{"formula": "Ga at the Σ13 (510)[001] symmetric tilt grain boundary in bcc Mo", "case": "most stable site, one solute atom per 0.76 nm²", "xc": "r²SCAN", "shortest Ga-Mo distance from the solute [Å]": 2.55, "Bader charge of the Ga solute [e]": -0.36, "Voronoi volume of the Ga solute [Å³]": 15.8}